Computed values

Crystal  Case  Method  Remark  Reaction energy (each species adsorbed separately) [eV]
reaction Al(hfac)* → Al* + hfac* on Ru(0001)  hfac: hexafluoroacetylacetonate  rev-vdW-DF2  this method puts whole depositions too far uphill  1.08
the reaction CH2C* + O* → CHC* + OH* on Mo(321)  -  RPBE//rev-vdW-DF2  not checked against measurements  -0.08